Calculated properties

## missing nitrogen atom near the interface of Al<sub>0.5</sub>Ga<sub>0.5</sub>N coherently grown on GaN(0001), 3.6 Å into the GaN from interface 2, the N face, (000-1), of GaN against Al0.5Ga0.5N, at a site bonded to 4 Ga, Fermi level at the VBM of GaN, against N2 molecules
HSE results
remark: one site in one model; not checked against measurements
defect formation energy in charge state +3: 0.11 eV
defect formation energy in charge state +2: 0.66 eV
defect formation energy in charge state +1: 1.09 eV
defect formation energy in charge state 0: 4.19 eV
defect formation energy in charge state -1: 7.36 eV

## monoclinic ZrO2 (P21/c), Nb on Zr's site next to interstitial H, charge -1, spin 1/2, about C1 symmetry, nucleus: Nb with 1 H at 1.77 Å and 7 O at 2.08 to 2.34 Å, part of the defect and with the most spin
r²SCAN on HSE06 geometries results
remark: transition-metal guests' couplings missed their lab check; the orbital term is left out, and may be large; in a test radical the isotropic part was over 25% off the all-electron value
anisotropic hyperfine constant b of ⁹³Nb (A∥ = a + 2b): -85.9 MHz

## a-InGaO (In:Ga = 1:2), O atom (neighbours Ga at 1.85 Å (which has 5 O), Ga at 1.91 Å (6 O), In at 2.07 Å (6 O)), pristine, quenched model 1, 1 eV broadening, energies calibrated against the measured ZnO peak
r²SCAN with a full core hole results
remark: such values missed their lab check; a learned potential made the glass
oxygen K-edge XAS onset (0.25 Mb cross-section threshold): 532.21 eV
absorption-weighted mean photon energy ⟨E⟩ at the O K edge from 528 to 548 eV: 539.11 eV
O K-edge XAS peak position (1st of 5 peaks): 533.7 eV
energy of the 2nd of 5 peaks in the O K-edge XANES: 534.8 eV
O K-edge XAS peak energy E<sub>peak</sub> (3rd of 5): 538.8 eV
location of the 4th of 5 maxima in the O K-edge absorption cross-section: 540.5 eV

## the gas-phase protolysis SiH2(OCH3)2 + H2 → SiH3OCH3 + CH3OH
PBE0-D3(BJ)//ωB97X-D3(BJ) results
H(products) − H(reactants) at 298 K: 97.8 kJ mol⁻¹

## Al(CH3)2 adsorbed on Al-terminated γ-TiAl(110) precovered with 4.4 N(CH3)2 per nm², 1.37 nm² cell
RPBE//rev-vdW-DF2 results
remark: the same calculation in rev-vdW-DF2 missed its lab check on clean surfaces; the layer rearranges into a higher form than its reference, and a lower one may exist
formation energy (reference species: Al(s), CH<sub>4</sub>(g), H<sub>2</sub>(g)): 2.11 eV

## silicon (001)-2x1 passivated with hydrogen except at the sites involved, reaction Si(SiH3)4(g) → Si(SiH3)3* + SiH3* (dissociative adsorption) at the two atoms of one dimer (bare Si and bare Si), 2.36 nm² surface cell
transition-state theory on rev-vdW-DF2//r²SCAN+rVV10 results
remark: r2SCAN+rVV10 missed its lab check on barriers
log10 of the rate constant (s⁻¹) for reaction from the adsorbed state at 400 °C: 9.0
log10 of the rate constant (s⁻¹) for reaction from the adsorbed state at 600 °C: 9.8
log10 of the rate constant (s⁻¹) for reaction from the adsorbed state at 800 °C: 10.3
log10 of the rate constant (s⁻¹) for reaction from the adsorbed state at 1000 °C: 10.6

## hydroxylated β-Ga2O3(010), with 5.8 terminal OH and 5.8 bridging OH per nm², reaction O-H* + SiH2Cl2 → O-SiH2Cl* + HCl (first ligand exchange), 1.37 nm² cell
transition-state theory on r²SCAN+rVV10 results
remark: this method missed its lab check on barriers; a higher saddle may lie on the way; a lower path may exist; other bonds change too
log_10 r for barrier crossing from the gas phase (r in s⁻¹ per unoccupied site, p = 1 Torr, T = 100 °C): 2.4
log_10 r for barrier crossing from the gas phase (r in s⁻¹ per unoccupied site, p = 1 Torr, T = 200 °C): 2.0
log_10 r for barrier crossing from the gas phase (r in s⁻¹ per unoccupied site, p = 1 Torr, T = 300 °C): 1.8
log_10 r for barrier crossing from the gas phase (r in s⁻¹ per unoccupied site, p = 1 Torr, T = 400 °C): 1.7

## gas-phase dissociative ionization e⁻ + HfCl4(NCMe) → HfCl3(NCMe)⁺ + Cl + 2 e⁻, NCMe: acetonitrile
CCSD(T)//ωB97X-D3(BJ) results
remark: not checked against measurements
thermochemical threshold at 0 K: 10.61 eV

## a-InGaZnO<sub>4</sub> surface at a coverage of 6.9 OH/nm², band of the bend of OH bonded to In and Zn (the higher in wavenumber of 2 such; one mode per cell) at the reacting site before the step O-H* + O-SiH2(NHtBu)* → (O)2SiH2* + tBuNH2 (earlier: SiH2(NHtBu)2 binds at O-H and loses NHtBu as tBuNH2), 1.2 nm² supercell
GGA-PBEsol results
remark: not checked against measurements; one small patch, and a learned potential made the glass
infrared intensity I<sub>⊥</sub> (per cell, field perpendicular to the surface plane): 0.0 km/mol

## wurtzite Al<sub>0.67</sub>Sc<sub>0.33</sub>N containing 16.7 at.% yttrium relative to total cations, (0001) thin film, -3% epitaxial strain, one Al<sub>24</sub>Sc<sub>16</sub>Y<sub>8</sub>N<sub>48</sub> SQS supercell, lowest unconstrained path found for ferroelectric switching of 48 f.u.
HSE06 on r²SCAN+rVV10 geometries results
remark: not checked against measurements
polarisation switching barrier: 53.5 meV per formula unit

## bare In0.5Ga0.5As(110), etch step *GaBr + HBr(g) → *GaBr-Br + H (on 1 As), where Br is shared with Ga (HBr splitting its H-Br bond; once the site has reacted with 1 HBr), 1.46 nm² cell
r²SCAN+rVV10 results
remark: not checked against measurements; a barrierless path may exist; a higher saddle may lie on the way; the alloy is an ordered stand-in; the molecule first splits at other atoms; the saddle covers only a later part of the step; the saddle covers only part of the step
backward activation energy E<sub>a</sub>,b: 0.13 eV

## GaSb (F-43m), [221] tensile deformation with full transverse and shear relaxation
r²SCAN results
volume strain ε<sub>V</sub> in tension at ε = 15%: 8.9 %
volume strain ε<sub>V</sub> in tension at ε = 17.5%: 10.2 %
volume strain ε<sub>V</sub> in tension at ε = 20%: 11.5 %
volume strain ε<sub>V</sub> in tension at ε = 21.2%: 11.9 %
volume strain ε<sub>V</sub> in tension at ε = 22.5%: 13.7 %

## a-GaZnO (Ga:Zn = 1:1), O atom (bonded to 1 Ga and 2 Zn; 2.65 Å from the defect) at interstitial H (charge +1; as a hydroxyl; nearest metals Ga at 2.4 Å, Ga at 2.4 Å, Zn at 2.5 Å, Zn at 2.6 Å and Zn at 2.9 Å)
HSE06 on r²SCAN geometries results
remark: such values missed their lab check; a learned potential made the glass
electric quadrupole coupling constant C_Q of the O-17 nucleus: 6.27 MHz

## amorphous SiO2 with 4.1 F per nm², etch step (*O)3SiF + Cl(g) → (*O)2SiClF + *O• (Cl• breaking the Si-O back bond, from the Si side), at a site where one Si atom starts bonded to F at 1.56, O at 1.61, O at 1.62, O at 1.63 Å, 1.45 nm² cell
HSE06-D3(BJ)//r²SCAN+rVV10 with a CCSD(T) cluster correction results
remark: this method missed its lab check on barriers; one patch of a glass that a learned potential made; one site of one small amorphous model; semilocal DFT tends to lower or remove radicals' barriers; the surface is metastable, as it has a lower form; without the halogen atom's spin-orbit coupling
energy of the TS referenced to the separated reactants: 1.41 eV

## RuAl (Pm-3m), pair of substitutional titanium atoms on the Al sublattice, CsCl-type structure, 108-site supercell, pair separation 4.24 Å, lattice-site separation 4.22 Å, 2 shared host neighbors
r²SCAN results
change in relaxation volume upon pair formation: 0.1 Å3
maximum displacement d<sub>max</sub> of the host atoms: 0.03 angstrom
Ti Bader charge: 1.46 e
minimum Ti-Ru distance: 2.60 angstrom
offset Δr(Ti) from the lattice site: 0.01 angstrom

## CH<sub>3</sub>C(O)O* → CH<sub>3</sub>CO* + O* on Pt(111)
harmonic transition-state theory on RPBE//rev-vdW-DF2 results
200 °C forward rate constant, log10(k/s⁻¹): -6.7
300 °C forward rate constant, log10(k/s⁻¹): -3.5
400 °C forward rate constant, log10(k/s⁻¹): -1.1
log10 of the reverse rate constant in s⁻¹ at 300 °C, per site at unit coverages: 4.6